Task: estimate the DFT (PBEsol) result for monoclinic Li₂ThGeSe₄ in P2/m.
Answer: formation energy per atom -1.16 eV/atom

Task: estimate the DFT-LDA result for cubic Zn₂P in Fm3̄m.
Answer: formation energy per atom 0.10 eV/atom

Task: estimate the r2SCAN meta-GGA result for rhombohedral SrBi₂ZrO₆ in R3̄.
Answer: formation energy per atom -2.33 eV/atom

Task: estimate the SCAN result for Ti3Mo3Si4 in Amm2 (remark: doubtful: it includes the strain energy of another functional's geometry).
Answer: formation energy per atom -0.60 eV/atom

Task: estimate the r2SCAN meta-GGA result for tetragonal Zr₄AgZn in P4/mmm.
Answer: formation energy per atom -0.16 eV/atom

Task: estimate the SevenNet-l3i5 (machine-learned potential) result for monoclinic K₂PdO₃ in C2/m.
Answer: formation energy per atom -0.85 eV/atom

Task: estimate the LDA+SOC result for cubic CsNa₂As in Fm3̄m (remark: doubtful: it includes the strain energy of another functional's geometry).
Answer: formation energy per atom -0.33 eV/atom

Task: estimate the DFT (PBEsol) result for rhombohedral Sc₂Co₃Al in R3̄m.
Answer: formation energy per atom -0.44 eV/atom

Q: What does DFT (PBEsol) give for SnGe9 in Imm2?
A: The formation energy per atom is 0.02 eV/atom.

Task: estimate the SevenNet-l3i5 (machine-learned potential) result for SrIrZn2 in R3m.
Answer: formation energy per atom -0.37 eV/atom

Task: estimate the DFT-LDA result for CaGeP2 in I-42d (remark: doubtful: it includes the strain energy of another functional's geometry).
Answer: formation energy per atom -0.54 eV/atom

Q: What does PET-OMat-S (machine-learned potential) give for monoclinic IrCu₂ in C2/m?
A: The formation energy per atom is 0.16 eV/atom.

Q: What does RPA@r²SCAN give for rhombohedral Ca₂CdSO₆ in R3̄?
A: The formation energy per atom is -1.97 eV/atom.

Task: estimate the DFT (PBEsol) result for Zr2RhNiCu2Al2 in P-4m2.
Answer: formation energy per atom -0.56 eV/atom

Task: estimate the DFT-LDA result for hexagonal VIrMn in P6₃/mmc (remark: doubtful: it includes the strain energy of another functional's geometry).
Answer: formation energy per atom -0.26 eV/atom

Task: estimate the r²SCAN+SOC result for tetragonal BaSr₃Cl₄I₄ in I4mm.
Answer: formation energy per atom -2.42 eV/atom